Calculated properties

Cr3NiSi4 (R3), double counting: fixed, bands: pbesol, kelvin: 600 by PBEsol+DMFT at 600 K with a fixed double counting, paramagnetic => DMFT-calculated electronic gap of the paramagnet 0.0 eV, DFT+DMFT mass enhancement factor 1.55, coefficient of the T-linear electronic heat capacity per formula unit in DMFT 28.1 mJ/(mol K²), largest long-lived local moment along one axis in paramagnetic DMFT 0.58 μB, max. local √⟨m_z²⟩ (DMFT) 2.03 μB
GeMn₃ (No. 223) by r2SCAN (remark: the magnetic order is undecided) => net magnetic moment μ 0.00 μ_B/atom; vs expt.: GeMn3 (D0_22, I4/mmm): saturation moment per atom = 0.23 μB (298 K, composition Mn3.4Ge)
post-spinel Mn₂NaO₄ by r²SCAN+U => calculated bandgap 0.70 eV
CrS₃Th (No. 62) by r2SCAN => atomic volume 20.8 Å^3/atom
O₆ReU (No. 155) by r²SCAN+rVV10 => atomic volume 14.1 Å^3/atom
Mn4AsPo2 (I4/mmm) by r²SCAN with spin-orbit coupling in second variation => orbital moment mL of the most magnetic atom calculated with r²SCAN 0.048 μB
Sc3Rh4TiTe4 (P-43m) by r2SCAN => net magnetic moment μ 0.08 μ_B/atom
BFe₃O₅ (No. 10) by r²SCAN+U => crystallographic density Dx 4.75 g/cm3, ΔE vs. competing phases -22 meV per atom; vs expt.: BFe3O5 (paigeite, Pbam): density = 4.7 g/cm³